DFT results

[PBEsol] BaCa4Se5 [C2/m]: harmonic mean of the directional hole effective masses = 0.396 m₀, highest phonon frequency at q = 0 for the cell used in the calculation = 221.8 cm⁻¹
[SG4] Mo2W5Nb [I4/mmm, #139], neutral tungsten vacancy (V_W) (next to 8 W), 32-atom cell: electronic density of states near the Fermi level (within about 0.4 eV) = 0.530 states/eV per atom
[PBEsol] half-Heusler BiPdEr: electronic density of states near the Fermi level (within about 0.4 eV) = 1.879 states/eV per atom, spin polarization near the Fermi level = -82.47 %, largest atomic spin magnetic moment = 2.578 μB
[r2SCAN+D3(BJ)] 2H-GaS, ruthenium atom occupying a gallium lattice site (Ru_Ga), 1 in 16 (remark: doubtful: the moment doesn't fit the electron count, so bands are partly filled on this k-mesh): total spin magnetic moment of the cell = 0.876 μB, largest atomic spin magnetic moment = 0.536 μB